Computed values

When ScLaInAlO6 (R3) is calculated with GGA-PBE (remark: doubtful), the mh* (harmonic average over directions) is 2.065 m_0. When iron(III) tantalate (F222) is calculated with PET-OMat-S (machine-learned potential), the Hill shear modulus is 48.92 GPa, the Young's modulus E in the Hill approximation is 133.7 GPa, the ω_max(Γ) of the simulation cell is 889.4 cm^-1, the Poisson's ratio (Voigt–Reuss–Hill average) is 0.366, the vL (polycrystal) is 5.973 km/s and the speed of sound (shear waves, polycrystal) is 2.743 km/s. When Zr2HfTaGe4 (Pmmm) ((010) plane strained biaxially by -0.5%) is calculated with GGA-PBE, the mean atomic volume is 18.5 Å³ per atom. We ran GGA-PBEsol on ZrSiC2 (P3m1) and found that its lattice parameter a is 3.322 angstrom, its lattice parameter c is 22.06 angstrom, its density is 4.516 g/cm³ and its avg. NN distance rNN is 1.980 angstrom. When Hf2S3O (P21) (+2.4% biaxial strain in the (001) plane, other dimensions held) is calculated with GGA-PBE, the calculated band-gap energy is 1.36 eV. When KCsClI (P4/mmm) (at 0.5 GPa) is calculated with HSE06@PBE, the calculated band-gap energy is 4.98 eV. We ran r²SCAN on AlInGa6Sb8 (F-43m) ((110) plane strained biaxially by +3%, remaining dimensions unchanged) and found that its strain energy per atom is 19.39 meV per atom and its average of the two in-plane principal stresses (tension taken as positive) is 3.283 GPa. We ran GGA-PBE on LaCdGa (P-6m2) and found that its calculated band-gap energy is 0.00 eV. We ran r²SCAN on Fe2Pt3Ni3 (P-4m2) and found that its magnetization M is 1.29 μ_B/atom. We ran LDA on MgLiSn (F-43m) and found that its DOS near EF (about ±0.2 eV) is 0.419 states/eV per atom and its Fermi velocity averaged over the Fermi surface is 8.541 10⁵ m/s. We ran PW91 on KLaZr2O6 (P4/mmm) and found that its calculated band-gap energy is 3.05 eV. We ran GGA-PBEsol on SnSiO4 (C2) ([001] axis strained by +3%, remaining dimensions unchanged) (remark: doubtful) and found that its mh* (harmonic average over directions) is 5.892 m_0. When Ge5Si3 (P3m1) ((0001) plane strained biaxially by +2%) is calculated with AM05 (remark: doubtful: the gap is so narrow that the bands may be crossed or inverted), the calculated band-gap energy is 0.12 eV. We ran GGA-PBE on Sr3Ti2HfO9 (P4/mmm) and found that its calculated band-gap energy is 1.78 eV. We ran SevenNet-l3i5 (machine-learned potential) on Pb2Sc2Te5 (Cm) and found that its mean atomic volume is 33.7 Å³ per atom. When VSnPtSe6 (P3m1) (uniaxial strain ε = +1.5% along [11-20]) is calculated with rev-vdW-DF2, the strain averaged over the two transverse directions is -0.578 %.